{"compound": "ReSeTe", "space_group": "P-1, #2", "method": "rev-vdW-DF2", "calculated E_gap [eV]": 0.73}
{"compound": "Mg2Pd3Sn2", "space_group": "R3m", "system": "(11-20) surface, 4.5 Å film", "method": "r²SCAN", "calculated E_gap [eV]": 0.00}
{"compound": "Nb2W", "system": "(001) film, thickness t ≈ 10 Å", "method": "LDA", "calculated E_gap [eV]": 0.00}
{"compound": "BaSrAgBi(110) surface", "space_group": "F-43m, #216", "system": "thickness t = 5.7 Å", "method": "GGA-PBEsol", "calculated E_gap [eV]": 0.00}
{"compound": "Sr6Te4SSe", "space_group": "C2/m, #12", "method": "HSE12s", "calculated E_gap [eV]": 2.45}
{"compound": "LaY5As6(010) surface", "space_group": "C2/m, #12", "system": "thickness t = 12.3 Å", "method": "r²SCAN+SOC", "calculated E_gap [eV]": 0.00}
{"compound": "TiMo(100) surface", "space_group": "Pmmn, #59", "system": "thickness t = 8.9 Å", "method": "HSE", "calculated E_gap [eV]": 0.00}
{"compound": "Ta2Nb5", "space_group": "R-3m, #166", "method": "HSE12s", "calculated E_gap [eV]": 0.00}